Formula  Symmetry  Case  Theory  Result
Au5Pd  #155  -  r²SCAN  computed band gap 0.00 eV
K2CaZnF6  #225  -  HSE  Hill-averaged Poisson ratio 0.308; aggregate compressional wave velocity V_P 5.569 km/s; polycrystalline transverse sound velocity 2.934 km/s; elastic Debye temperature θ_D 392.6 K
TiPd4  #87  -  GGA-PBEsol  V/N 14.6 Å³ per atom
Zr3Au6Fe2Co  C2/m  -  DFT-LDA  computed band gap 0.00 eV
TiMoN2  P312  -  HSE  computed band gap 0.00 eV
Ni5Al3  #65  +2% biaxial strain in the (100) plane  optB88-vdW  mean density of states in a window of roughly ±0.2 eV centred on E_F 0.544 states/eV per atom; total energy per atom referenced to zero strain 3.807 meV atom⁻¹; average in-plane stress (tensile positive) 1.684 GPa
Cu2MgGeS2Te2  Fmm2  -  SevenNet-l3i5 (machine-learned potential)  E_form -0.40 eV per atom
Ti5Te  #65  at 4 GPa  GGA-PBEsol  lowest zone-center optical phonon frequency (negative if imaginary) 133.4 1/cm